Calculated properties

CdNaP [P6$_{3}$mc], $\mathrm{In_{Cd}}$, 1/8 substitution by hybrid DFT (HSE06) (remark: doubtful) -> total spin moment per cell 0.500 μ_B, largest local magnetic moment (spin contribution) 0.100 μ_B
TiSnBa$_{2}$O$_{6}$ [Amm2], neutral $\mathrm{V_{Ba}}$, 30-atom simulation cell by DFT-PBEsol (remark: doubtful: the moment doesn't fit the electron count, so bands are partly filled on this k-mesh) -> total spin moment per cell 0.906 μ_B, largest local magnetic moment (spin contribution) 0.091 μ_B
ScYN$_{2}$ [P4/mmm], neutral $\mathrm{V_{Y}}$, 32-atom simulation cell by DFT-PBEsol (remark: doubtful: the moment doesn't fit the electron count, so bands are partly filled on this k-mesh) -> total spin moment per cell 0.829 μ_B, largest local magnetic moment (spin contribution) 0.085 μ_B
InTe, $\mathrm{Hg_{In}}$ in a sheet, 1/18 substitution by DFT-PBE (remark: doubtful: a missing or small moment may come from starting with too little spin, or none) -> total spin moment per cell 0.000 μ_B, largest local magnetic moment (spin contribution) 0.000 μ_B
ZrHfO$_{4}$ [P$\bar{4}$m2], neutral $\mathrm{V_{Zr}}$, 24-atom simulation cell by DFT (LDA) -> total spin moment per cell 4 μ_B, largest local magnetic moment (spin contribution) 0.659 μ_B
CsNC [Amm2], neutral $\mathrm{C_{N}}$, 36-atom simulation cell by DFT-PBEsol -> total spin moment per cell 1 μ_B, largest local magnetic moment (spin contribution) 0.155 μ_B
ilmenite-type ZnSiO$_{3}$ [R$\bar{3}$], neutral $\mathrm{Zn_{Si}}$, 40-atom simulation cell by DFT (r2SCAN) -> total spin moment per cell 2 μ_B, largest local magnetic moment (spin contribution) 0.254 μ_B
AlGaSb$_{2}$ [P3m1], neutral $\mathrm{Sb_{Ga}}$ (site 3 of 3), 36-atom simulation cell by DFT (r2SCAN) (remark: doubtful) -> total spin moment per cell 0.222 μ_B, largest local magnetic moment (spin contribution) 0.021 μ_B
monoclinic WO$_{3}$ [P2$_{1}$/c], neutral $\mathrm{V_{O}}$ (site 1 of 6), 32-atom simulation cell by DFT (r2SCAN) (remark: doubtful) -> total spin moment per cell 0.300 μ_B, largest local magnetic moment (spin contribution) 0.037 μ_B
Sc2InAl2N5 [R3m], Zn substituting for Al (site 2 of 2), 1 in 8 by DFT-PBE -> total spin moment per cell 1.001 μ_B, largest local magnetic moment (spin contribution) 0.129 μ_B
In$_{6}$GaP$_{7}$ [R3m], neutral $\mathrm{V_{P}}$ (site 2 of 7), 42-atom simulation cell by AM05 (remark: doubtful) -> total spin moment per cell 0.005 μ_B, largest local magnetic moment (spin contribution) 0.001 μ_B
Ta$_{2}$YLaO$_{8}$ [C2], neutral $\mathrm{V_{Ta}}$ (site 1 of 2), 24-atom simulation cell by DFT (r2SCAN) -> total spin moment per cell 1 μ_B, largest local magnetic moment (spin contribution) 0.300 μ_B